DFT results

Q: What does LDA give for TlSeS (space group P2₁/c, #14)?
A: The volume is 27.6 Å3/atom.

Q: What does PBEsol give for TaNbW3 (space group I4mm)?
A: The minimum optical phonon frequency ω_min at the Γ point (imaginary modes negative) is 99.66 cm-1, the e-ph resistivity at room temperature (I ∥ ab) is 4.027 μΩ-cm, the phonon contribution to the c-axis resistivity at room temperature is 5.724 μΩ-cm, the electron-phonon coupling constant λ is 0.215 and the 300 K electron mean free path is 19.91 nm.